Calculated properties

Calculations on Ba1 Bi2 Pd2 (space group P21/m) with r2SCAN+rVV10 yield an ε″ (interband, 3 eV) of 9.4 and an ε″ (interband, 5 eV) of 7.0.
Calculations on Fe5 Ti4 Zn1 (space group P4/mmm) with r²SCAN yield an ε″ (interband, 3 eV) of 18 and an ε″ (interband, 5 eV) of 8.5.
With r²SCAN, we obtain for Sr2PdAgP2 (space group P-6m2) an ε″ (interband, 3 eV) of 8.9 and an ε″ (interband, 5 eV) of 7.2.
Calculations on Y4BSeS2 (space group I-4m2) with r²SCAN yield an ε″ (interband, 0.5 eV) of 16, an ε″ (interband, 0.75 eV) of 8.6, an ε″ (interband, 1 eV) of 11, an ε″ (interband, 1.25 eV) of 16, an ε″ (interband, 1.5 eV) of 11 and an ε″ (interband, 2 eV) of 6.5.
Calculations on Mg9 Pd2 Y3 (space group Immm) with r²SCAN yield an ε″ (interband, 3 eV) of 8.1 and an ε″ (interband, 5 eV) of 5.0.
With r²SCAN, we obtain for Au4 La2 Mg1 Sn1 (space group P-3m1) an ε″ (interband, 0.5 eV) of 68, an ε″ (interband, 0.75 eV) of 48, an ε″ (interband, 1 eV) of 30, an ε″ (interband, 1.25 eV) of 21, an ε″ (interband, 1.5 eV) of 16 and an ε″ (interband, 2 eV) of 15.
Calculations on Cu4 Sb2 Sr1 (space group P42/mnm) with r²SCAN yield an ε″ (interband, 3 eV) of 12 and an ε″ (interband, 5 eV) of 7.1.
Calculations on Ca2Sc2Sb2P (space group I4/mmm) with r2SCAN+rVV10 yield an ε″ (interband, 3 eV) of 13 and an ε″ (interband, 5 eV) of 7.5.
With r²SCAN, we obtain for Al3 Ir1 Ni2 Sc3 (space group P-62m) an ε″ (interband, 0.5 eV) of 89, an ε″ (interband, 0.75 eV) of 70, an ε″ (interband, 1 eV) of 29, an ε″ (interband, 1.25 eV) of 17, an ε″ (interband, 1.5 eV) of 21 and an ε″ (interband, 2 eV) of 20.
Calculations on Al1 Fe6 Si5 (space group Immm) with r²SCAN yield an ε″ (interband, 3 eV) of 15 and an ε″ (interband, 5 eV) of 7.1.
Calculations on Ga1 Sb4 Sr4 (space group P42/nmc) with r2SCAN+rVV10 yield an ε″ (interband, 3 eV) of 9.5 and an ε″ (interband, 5 eV) of 9.1.
With r2SCAN+rVV10, we obtain for K2InAs2 (space group C2/m) an ε″ (interband, 3 eV) of 11 and an ε″ (interband, 5 eV) of 8.2.
With r²SCAN, we obtain for Zr4CAs2N (space group P-3m1) an ε″ (interband, 0.5 eV) of 37, an ε″ (interband, 0.75 eV) of 20, an ε″ (interband, 1 eV) of 23, an ε″ (interband, 1.25 eV) of 23, an ε″ (interband, 1.5 eV) of 22 and an ε″ (interband, 2 eV) of 16.
Calculations on Ag3 F1 (space group P21/m) with r²SCAN yield an ε″ (interband, 0.5 eV) of 8.6, an ε″ (interband, 0.75 eV) of 9.7, an ε″ (interband, 1 eV) of 13, an ε″ (interband, 1.25 eV) of 18, an ε″ (interband, 1.5 eV) of 12 and an ε″ (interband, 2 eV) of 6.7.
With r²SCAN, we obtain for β-LiPb (space group Pm-3m) an ε″ (interband, 0.5 eV) of 58, an ε″ (interband, 0.75 eV) of 13, an ε″ (interband, 1 eV) of 5.0, an ε″ (interband, 1.25 eV) of 2.6, an ε″ (interband, 1.5 eV) of 1.5 and an ε″ (interband, 2 eV) of 0.72.
Calculations on Ni5 P1 Zr1 (space group P4/mmm) with r²SCAN yield an ε″ (interband, 0.5 eV) of 28, an ε″ (interband, 0.75 eV) of 32, an ε″ (interband, 1 eV) of 40, an ε″ (interband, 1.25 eV) of 36, an ε″ (interband, 1.5 eV) of 35 and an ε″ (interband, 2 eV) of 28.